| crystal | symmetry | method | result |
|---|---|---|---|
| AgAlS<sub>2</sub> (silver aluminum sulfide) | R-3m | r²SCAN | formation energy from the elements -0.85 eV per atom |
| Pd<sub>2</sub>Sc | C2/m | r²SCAN | reflectance dip wavelength 420 nm; dip reflectivity R<sub>dip</sub> 46 % |
| Fr<sub>2</sub>S<sub>2</sub> | Immm | r2SCAN+rVV10 shifted to the HSE06 gap | theoretical optical absorption onset relative to E<sub>g</sub> 0.58 eV; photon energy hν at the 10 per micron onset of direct absorption 4.15 eV; direct absorption coefficient at 589 nm 0.00 per μm; theoretical maximum power conversion efficiency of a 0.5 μm thick solar cell from direct absorption 6.0 % |
| La<sub>3</sub>Rh<sub>3</sub>Si<sub>2</sub> | Pnma | r²SCAN | plasma frequency ω<sub>p</sub> 1.24 eV; rms Fermi velocity ⟨v_F²⟩^(1/2) 1.55 ×10⁵ m/s; ρ<sub>0λ</sub> product 55.6 ×10⁻¹⁶ Ω m²; lowest plasma frequency ω<sub>p</sub> 1.00 eV; largest principal value of ω<sub>p</sub> 1.36 eV; resistivity × MFP along the best axis 47.8 ×10⁻¹⁶ Ω m² |
| Ir<sub>2</sub>Ru<sub>3</sub>W<sub>3</sub> | Pmmm | r²SCAN | real permittivity ε′ at 633 nm 2.8; ε<sub>2</sub> at 633 nm 37 |
| Na3AuS2 | R-3c | r²SCAN | m*<sub>DOS</sub> (electrons) 1.1 mₑ; N<sub>c</sub> at 300 K 2.9e+19 cm⁻³; ΔE to next CB 0.55 eV; hole effective mass 1.6 mₑ; m*<sub>DOS</sub>,h 3.9 mₑ; effective density of states at the valence band edge at 300 K 1.9e+20 cm⁻³ |
| Ta2SeS3 | P-6m2 | r2SCAN+rVV10 | shortest Ta–S bond length 2.48 Å; shortest Ta–Se bond length 2.58 Å |
| Ba<sub>2</sub>In<sub>6</sub>Sn | P-3m1 | r²SCAN | imaginary part of the interband dielectric function at 0.5 eV 114; imaginary part of the interband dielectric function at 0.75 eV 52; imaginary part of the interband dielectric function at 1 eV 46; imaginary part of the interband dielectric function at 1.25 eV 43; imaginary part of the interband dielectric function at 1.5 eV 33; imaginary part of the interband dielectric function at 2 eV 19 |
| C<sub>20</sub>H<sub>25</sub>NO<sub>5</sub> | P1 | r2SCAN+rVV10 | number of electrons in occupied 2p states per C atom 2.7; normalized first moment of the occupied C 2p projected density of states about the VBM -5.47 eV; number of electrons in occupied 1s states per H atom 0.7; normalized first moment of the occupied H 1s projected density of states about the VBM -5.49 eV; number of electrons in occupied 2p states per O atom 4.3; normalized first moment of the occupied O 2p projected density of states about the VBM -4.46 eV |
| C<sub>4</sub>RhSc<sub>3</sub> | Immm | r²SCAN | imaginary part of the interband dielectric function at 0.5 eV 6.6; imaginary part of the interband dielectric function at 0.75 eV 6.9; imaginary part of the interband dielectric function at 1 eV 12; imaginary part of the interband dielectric function at 1.25 eV 14; imaginary part of the interband dielectric function at 1.5 eV 14; imaginary part of the interband dielectric function at 2 eV 18 |
| CrF<sub>6</sub>Sr | R-3 | r2SCAN+U | μ_Cr 1.63 Bohr magnetons |
| Au<sub>3</sub>Ba<sub>2</sub>In<sub>4</sub>Mg | P-4m2 | r²SCAN | plasma frequency ω<sub>p</sub> 4.56 eV; rms Fermi velocity ⟨v_F²⟩^(1/2) 6.26 ×10⁵ m/s; ρ<sub>0λ</sub> product 15.4 ×10⁻¹⁶ Ω m²; lowest plasma frequency ω<sub>p</sub> 3.87 eV; largest principal value of ω<sub>p</sub> 4.86 eV; resistivity × MFP along the best axis 12.7 ×10⁻¹⁶ Ω m² |